Q: What does DFT (PBE) give for rock-salt TiN (Fm-3m) (+3% uniaxial strain along [001])?
A: The density of electronic states g(E) within roughly 0.2 eV on either side of the Fermi level is 0.438 states/eV per atom, the Fermi velocity averaged over the Fermi surface is 6.804 10⁵ m/s, the E_strain is 12.64 meV per atom and the axial stress under uniaxial loading (tensile positive) is 13.51 GPa.

Task: estimate the TPSS result for ReAg (No. 65).
Answer: density of electronic states g(E) within roughly 0.2 eV on either side of the Fermi level 0.773 states/eV per atom and Fermi velocity averaged over the Fermi surface 5.675 10⁵ m/s

Q: What does DFT (PBE) give for Cr2HfCN2 (No. 139) (remark: not the ground state)?
A: The density of electronic states g(E) within roughly 0.2 eV on either side of the Fermi level is 0.610 states/eV per atom, the spin polarisation near the Fermi level is 60.88 % and the maximum local spin moment is 2.230 μB.

Q: What does r2SCAN+rVV10 give for A15 V3Ge (-3% isotropic strain within the (001) plane)?
A: The density of electronic states g(E) within roughly 0.2 eV on either side of the Fermi level is 1.100 states/eV per atom.

Task: estimate the SCAN result for Fe3CoB4 (No. 44).
Answer: density of electronic states g(E) within roughly 0.2 eV on either side of the Fermi level 0.379 states/eV per atom, spin polarisation near the Fermi level -41.92 % and maximum local spin moment 1.981 μB

Task: estimate the PBE+SOC result for alpha-elemental tantalum.
Answer: density of electronic states g(E) within roughly 0.2 eV on either side of the Fermi level 1.404 states/eV per atom and Fermi velocity averaged over the Fermi surface 5.739 10⁵ m/s

Q: What does r2SCAN meta-GGA give for hafnium disilicide (HfSi2) (No. 191)?
A: The density of electronic states g(E) within roughly 0.2 eV on either side of the Fermi level is 0.490 states/eV per atom, the Fermi velocity averaged over the Fermi surface is 8.064 10⁵ m/s and the total-energy difference E − E_Cmcm is 431.6 meV per atom.

Task: estimate the DFT (PBEsol) result for Ag3In (No. 164) ((0001) biaxial strain, ε_∥ = +2.4%, ε_⊥ = 0).
Answer: density of electronic states g(E) within roughly 0.2 eV on either side of the Fermi level 0.279 states/eV per atom, E_strain 12.74 meV per atom and mean in-plane stress σ_∥ (positive = tensile) 4.299 GPa

Q: What does r2SCAN meta-GGA give for Ag2CuPb (No. 31)?
A: The density of electronic states g(E) within roughly 0.2 eV on either side of the Fermi level is 0.268 states/eV per atom.

Task: estimate the DFT (PBEsol) result for SiSn (No. 25) (remark: doubtful).
Answer: density of electronic states g(E) within roughly 0.2 eV on either side of the Fermi level 0.072 states/eV per atom

Q: What does DFT (PBEsol) give for RuCoNiGe6 (No. 156) (under +5.4% shear between [1-100] and [0001])?
A: The density of electronic states g(E) within roughly 0.2 eV on either side of the Fermi level is 0.452 states/eV per atom, the E_strain is 5.512 meV per atom and the τ_shear is 2.068 GPa.

Task: estimate the DFT (PBEsol) result for Mn3CuZn4 (No. 65) (under +2.4% shear between [010] and [001]).
Answer: density of electronic states g(E) within roughly 0.2 eV on either side of the Fermi level 0.660 states/eV per atom, spin polarisation near the Fermi level -46.83 %, maximum local spin moment 2.725 μB, E_strain 1.511 meV per atom and τ_shear 1.627 GPa

Task: estimate the RPBE result for Mn2AgZn (No. 123) (remark: not the ground state).
Answer: density of electronic states g(E) within roughly 0.2 eV on either side of the Fermi level 0.870 states/eV per atom, Fermi velocity averaged over the Fermi surface 3.484 10⁵ m/s, spin polarisation near the Fermi level -65.55 % and maximum local spin moment 3.479 μB

Task: estimate the DFT (PBE) result for CaGa2Sb2 (No. 166).
Answer: density of electronic states g(E) within roughly 0.2 eV on either side of the Fermi level 0.072 states/eV per atom

Q: What does DFT (PBEsol) give for NbAg (R-3m)?
A: The density of electronic states g(E) within roughly 0.2 eV on either side of the Fermi level is 0.861 states/eV per atom, the Fermi velocity averaged over the Fermi surface is 5.583 10⁵ m/s and the total-energy difference E − E_Cmmm is 41.08 meV per atom.

Task: estimate the DFT (PBE) result for TiTa3NbC5 (No. 160).
Answer: density of electronic states g(E) within roughly 0.2 eV on either side of the Fermi level 0.308 states/eV per atom

Q: What does r2SCAN meta-GGA give for dicobalt arsenide (Co2As) (No. 129)?
A: The density of electronic states g(E) within roughly 0.2 eV on either side of the Fermi level is 0.639 states/eV per atom, the spin polarisation near the Fermi level is -45.85 % and the maximum local spin moment is 1.540 μB.

Task: estimate the DFT (PBE) result for η2-AlCu (No. 12) (+2.4% isotropic strain within the (001) plane).
Answer: density of electronic states g(E) within roughly 0.2 eV on either side of the Fermi level 0.215 states/eV per atom

Task: estimate the DFT (PBEsol) result for CaCuAlSb2 (No. 156).
Answer: density of electronic states g(E) within roughly 0.2 eV on either side of the Fermi level 0.111 states/eV per atom

Task: estimate the DFT (PBEsol) result for PtGe2Te3 (No. 71).
Answer: density of electronic states g(E) within roughly 0.2 eV on either side of the Fermi level 0.410 states/eV per atom

Q: What does DFT (PBEsol) give for HfWN2 (P-6m2) (+3.38% shear strain between [0001] and [11-20])?
A: The density of electronic states g(E) within roughly 0.2 eV on either side of the Fermi level is 0.335 states/eV per atom, the Fermi velocity averaged over the Fermi surface is 2.748 10⁵ m/s, the E_strain is 6.382 meV per atom and the τ_shear is 5.631 GPa.

Task: estimate the PW91 result for HfRuMoN3 (No. 107) (pressurized to 16 GPa).
Answer: density of electronic states g(E) within roughly 0.2 eV on either side of the Fermi level 0.637 states/eV per atom

Q: What does r2SCAN meta-GGA give for Ga2AsBi (No. 115)?
A: The density of electronic states g(E) within roughly 0.2 eV on either side of the Fermi level is 0.381 states/eV per atom.

Task: estimate the DFT (PBEsol) result for rocksalt tantalum(IV) carbide (No. 225).
Answer: density of electronic states g(E) within roughly 0.2 eV on either side of the Fermi level 0.313 states/eV per atom, Fermi velocity averaged over the Fermi surface 9.596 10⁵ m/s, Voigt–Reuss–Hill shear modulus 230.8 GPa, isotropic Young's modulus in the Voigt–Reuss–Hill (VRH) scheme 566.6 GPa, stiffness matrix element C11 777.2 GPa and stiffness matrix element C12 131.5 GPa
Measurements on it find a shear modulus of 220 GPa (B1, 300 K), a Young's modulus of 560 GPa, a C11 of 550 GPa (B1, single crystal, neutron data) and a C12 of 150 GPa (B1, single crystal, neutron data).